V$_5$B$_2$Ge in #69, point defect $\mathrm{Ga_{Ge}}$, 1/4 substitution / SevenNet-l3i5 (machine-learned potential) / substitution energy: 0.7 eV
AuCu4Zn4 in I4/mmm, Hg substituting for Zn, 1 in 12 / r²SCAN+SOC (remark: doubtful: it includes the strain energy of another functional's geometry) / substitution energy: 0.7 eV
ScRhAu$_2$ in #139, point defect $\mathrm{Zr_{Sc}}$, 1/9 substitution / MACE-MPA-0 (machine-learned potential) / substitution energy: 0.1 eV
Nb$_2$CN in #36, point defect $\mathrm{S_{N}}$, 1/8 substitution / DFT-r2SCAN / substitution energy: 0.9 eV
Ga$_5$Al$_3$N$_6$P$_2$ in #8, point defect $\mathrm{C_{P}}$ (next to 3 Al and 1 Ga), 1/4 substitution / DFT-PBEsol / substitution energy: 0.2 eV
RaB$_2$SnO$_6$ in #148, point defect $\mathrm{P_{O}}$, 1/18 substitution / DFT-r2SCAN (remark: doubtful: the cell isn't fully relaxed) / substitution energy: 6.3 eV
Hf$_6$PtSn in #200, point defect $\mathrm{Cu_{Pt}}$, 1/4 substitution / DFT-r2SCAN / substitution energy: 2.5 eV
Cs$_3$H$_2$Br in #164, point defect $\mathrm{Ba_{Cs}}$ (next to 6 H), 1/12 substitution / AM05 (remark: doubtful: it includes the strain energy of another functional's geometry) / substitution energy: 0.4 eV
LiNbTe$_2$ in #194, point defect $\mathrm{Ti_{Nb}}$, 1/8 substitution / DFT-r2SCAN / substitution energy: -0.5 eV
LaNiBi in P63/mmc, Cd substituting for Bi, 1 in 12 / DFT-HSE06 (remark: doubtful: it includes the strain energy of another functional's geometry) / substitution energy: 2.2 eV
HfTi$_2$N in #65, point defect $\mathrm{Cr_{Ti}}$, 1/18 substitution / DFT-r2SCAN / substitution energy: 1.5 eV
Rb$_2$LaBiSe$_4$ in #10, point defect $\mathrm{Ge_{Bi}}$, 1/4 substitution / DFT-r2SCAN / substitution energy: 1.8 eV
Pt3Au in Cmmm, Ag substituting for Au, 1 in 8 / DFT-r2SCAN / substitution energy: -0.3 eV
YbAu$_2$ in #139, point defect $\mathrm{Hf_{Yb}}$, 1/9 substitution / MACE-MPA-0 (machine-learned potential) / substitution energy: 1.1 eV
Ti5Pt3Ni2Ge5 in C2, P substituting for Ge (site 1 of 3), 1 in 10 / MACE-MPA-0 (machine-learned potential) / substitution energy: -0.1 eV
AgNCO in #148, point defect $\mathrm{S_{O}}$, 1/6 substitution / SevenNet-l3i5 (machine-learned potential) / substitution energy: 0.9 eV